When the reaction Hacac → C5H7O2* + H* (by C-H scission, with further changes of bonds; Hacac = acetylacetone (enol)) on bare C54-phase TiSi$_2$(001) (1.57 nm² cell) is calculated with r²SCAN+rVV10 (remark: the slab has a lower form), the Bader charge of the reacting Ti atom at the transition state is 1.29 e, the Bader charge of the reacting Si atom at the transition state is -0.35 e, the Bader charge of the reacting C atom at the transition state is -0.16 e and the Bader charge of the reacting H atom at the transition state is -0.29 e. When the reaction SiH2CH3* → CH3* + SiH2* on Ni/Si-terminated NiSi(111) is calculated with optB88-vdW//rev-vdW-DF2 (remark: not checked against measurements), the reaction energy (each species adsorbed separately) is -0.40 eV. We ran rev-vdW-DF2//r²SCAN+rVV10 on the etch reaction AgCl(s) + NH3(g) → AgCl(NH3)(g) of crystalline AgCl (space group Fm-3m) (remark: only r2SCAN+rVV10 has a lab check's verdict) and found that its overall reaction energy per atom removed is 0.65 eV. We ran r²SCAN-D4//ωB97X-D3(BJ) on the electron-induced loss of a singly charged hydrogen cation from gas-phase SiH$_2$(OH) leaving neutral SiH(OH) and 2 free electrons (remark: not checked against measurements) and found that its thermochemical threshold energy at 0 K is 16.21 eV.